Simulation summary

According to r²SCAN, tantalum trialuminide (TaAl3) (I4/mmm) (D022 structure, in uniaxial strain normal to (100), lateral lattice held) has a distance between the Al-Al neighbours that the load stretches most (at 15% tensile strain) of 2.921 Å.